Relaxed structures from a DFT study of a free-standing 1.77 nm thick (111) film of CoSi (P213); 28 atomic layers, unlike faces with the top one Co-terminated and cut 0.71 Å above the next Si layer

They can include metastable forms, forms that only their symmetry keeps from distorting, and reference structures, such as a clean host or a free molecule. Many lattices were held, and may come from another functional.

A film (28 Co and 28 Si atoms), relaxed in PBEsol:
56
Lattice="6.1989 0 0 3.0995 5.3684 0 0 0 32.5" pbc="T T F"
Si 0 0 7.568
Co 5.593 2.18 8.434
Co 7.714 3.753 8.434
Co 5.291 4.804 8.434
Si 4.085 0.579 8.948
Si 1.558 1.541 8.948
Si 3.655 3.249 8.948
Co 0 0 9.868
Si 6.199 3.579 10.091
Co 2.432 0.396 10.842
Co 4.64 1.908 10.842
Co 2.226 3.065 10.842
Si 6.783 1.468 11.617
Si 4.079 4.129 11.617
Si 7.735 5.14 11.617
Co 6.199 3.579 12.347
Si 3.099 1.789 12.556
Co 1.552 0.147 13.386
Co 5.295 1.27 13.386
Co 2.451 3.951 13.386
Si 7.171 2.346 14.159
Si 4.645 3.354 14.159
Si 6.781 5.037 14.159
Co 3.099 1.789 14.858
Si 0 0 15.098
Co 5.553 2.162 15.923
Co 7.749 3.728 15.923
Co 5.295 4.847 15.923
Si 4.07 0.561 16.689
Si 1.55 1.563 16.689
Si 3.678 3.244 16.689
Co 0 0 17.395
Si 6.199 3.579 17.636
Co 2.452 0.373 18.454
Co 4.65 1.937 18.454
Co 2.196 3.058 18.454
Si 6.778 1.458 19.223
Si 4.073 4.138 19.223
Si 7.746 5.141 19.223
Co 6.199 3.579 19.941
Si 3.099 1.789 20.169
Co 1.548 0.148 20.986
Co 5.297 1.266 20.986
Co 2.454 3.954 20.986
Si 7.163 2.358 21.781
Si 4.66 3.354 21.781
Si 6.774 5.024 21.781
Co 3.099 1.789 22.438
Si 0 0 22.668
Co 5.515 2.187 23.535
Co 7.746 3.682 23.535
Co 5.336 4.867 23.535
Si 4.109 0.507 24.304
Si 1.484 1.556 24.304
Si 3.706 3.305 24.304
Co 0 0 24.806

A film (28 Co and 28 Si atoms), relaxed in r2SCAN:
56
Lattice="6.1989 0 0 3.0995 5.3684 0 0 0 32.5" pbc="T T F"
Si 0 0 7.573
Co 5.588 2.183 8.436
Co 7.713 3.748 8.436
Co 5.296 4.806 8.436
Si 4.088 0.579 8.945
Si 1.557 1.539 8.945
Si 3.654 3.251 8.945
Co 0 0 9.869
Si 6.199 3.579 10.095
Co 2.429 0.393 10.842
Co 4.644 1.907 10.842
Co 2.226 3.068 10.842
Si 6.787 1.468 11.619
Si 4.077 4.125 11.619
Si 7.733 5.143 11.619
Co 6.199 3.579 12.348
Si 3.099 1.789 12.556
Co 1.552 0.147 13.387
Co 5.295 1.271 13.387
Co 2.451 3.95 13.387
Si 7.169 2.345 14.16
Si 4.645 3.356 14.16
Si 6.783 5.036 14.16
Co 3.099 1.789 14.856
Si 0 0 15.1
Co 5.552 2.162 15.923
Co 7.749 3.727 15.923
Co 5.295 4.847 15.923
Si 4.068 0.56 16.688
Si 1.55 1.565 16.688
Si 3.68 3.243 16.688
Co 0 0 17.394
Si 6.199 3.579 17.638
Co 2.452 0.373 18.454
Co 4.65 1.936 18.454
Co 2.197 3.059 18.454
Si 6.779 1.457 19.221
Si 4.072 4.137 19.221
Si 7.746 5.142 19.221
Co 6.199 3.579 19.939
Si 3.099 1.789 20.17
Co 1.548 0.149 20.985
Co 5.296 1.266 20.985
Co 2.454 3.953 20.985
Si 7.159 2.358 21.779
Si 4.662 3.358 21.779
Si 6.777 5.021 21.779
Co 3.099 1.789 22.438
Si 0 0 22.667
Co 5.504 2.19 23.536
Co 7.749 3.672 23.536
Co 5.343 4.875 23.536
Si 4.116 0.499 24.301
Si 1.474 1.555 24.301
Si 3.709 3.315 24.301
Co 0 0 24.805

A film (28 Co and 28 Si atoms, net moment 6 μB), relaxed in r2SCAN:
56
Lattice="6.1989 0 0 3.0995 5.3684 0 0 0 32.5" pbc="T T F"
Si 0 0 7.529
Co 5.588 2.184 8.434
Co 7.712 3.748 8.434
Co 5.296 4.805 8.434
Si 4.08 0.594 8.897
Si 1.574 1.538 8.897
Si 3.644 3.236 8.897
Co 0 0 9.87
Si 6.199 3.579 10.09
Co 2.413 0.422 10.845
Co 4.627 1.878 10.845
Co 2.259 3.068 10.845
Si 6.775 1.47 11.625
Si 4.085 4.135 11.625
Si 7.737 5.132 11.625
Co 6.199 3.579 12.345
Si 3.099 1.789 12.573
Co 1.552 0.145 13.402
Co 5.298 1.271 13.402
Co 2.449 3.952 13.402
Si 7.17 2.346 14.165
Si 4.646 3.354 14.165
Si 6.781 5.036 14.165
Co 3.099 1.789 14.871
Si 0 0 15.109
Co 5.553 2.162 15.931
Co 7.749 3.729 15.931
Co 5.294 4.847 15.931
Si 4.069 0.56 16.689
Si 1.55 1.565 16.689
Si 3.68 3.244 16.689
Co 0 0 17.403
Si 6.199 3.579 17.643
Co 2.454 0.371 18.456
Co 4.651 1.94 18.456
Co 2.194 3.058 18.456
Si 6.78 1.458 19.215
Si 4.071 4.136 19.215
Si 7.745 5.143 19.215
Co 6.199 3.579 19.949
Si 3.099 1.789 20.163
Co 1.553 0.145 20.984
Co 5.296 1.273 20.984
Co 2.449 3.95 20.984
Si 7.167 2.35 21.768
Si 4.651 3.355 21.768
Si 6.779 5.031 21.768
Co 3.099 1.789 22.438
Si 0 0 22.637
Co 5.549 2.198 23.574
Co 7.72 3.707 23.574
Co 5.328 4.832 23.574
Si 4.094 0.547 24.306
Si 1.526 1.549 24.306
Si 3.678 3.272 24.306
Co 0 0 24.785
